Computed values

r2SCAN with HSE06 band edges gives Ba₃NF₃ in No. 11 a p type limit above valence band of 1.12 eV and a n type limit below conduction band of 0.36 eV. r2SCAN meta-GGA predicts that the (001) surface of SrCu2O3 in Cmmm (ending in half a plane of Sr over Cu2O3, from the bulk band edges) has an ionization energy of 2.01 eV.